Simulation summary

| Formula | System | Functional | Remark | Result |
|---|---|---|---|---|
| clean Si(001)-2×1 (4-dimer supercell) | reaction BH3(g) → BH2* + H* (dissociative adsorption) at the two atoms of one dimer (bare Si and bare Si), surface supercell of 1.18 nm² | r2SCAN+rVV10 | not checked against measurements | adsorption energy before reaction (negative if bound) -2.19 eV; reaction energy (from the separated reactants to the product) -2.15 eV |
| amorphous SiO2 with an OH coverage of 4.1 nm⁻² | etch step (*O)SiF3 + H2O(g) → *OH + SiF3(OH)(g) (H2O breaking the last Si-O back bond; once the site has reacted with 1 HF), starting geometry around one Si atom: Si-F bonds of 1.56, 1.57 and 1.57 Å, Si-O bond of 1.59 Å, in a cell of 1.45 nm² | ωB97M-V//r2SCAN+rVV10 with a CCSD(T) cluster correction | not checked against measurements; one patch of a glass that a learned potential made; one site of one small amorphous model; the surface is metastable, as it has a lower form | adsorption energy before reaction (negative if bound) -0.74 eV; reaction energy (from the separated reactants to the separated products) 0.37 eV; reaction energy (from the separated reactants to the adsorbed products, before desorption) -0.54 eV; desorption energy of the gaseous product 0.91 eV |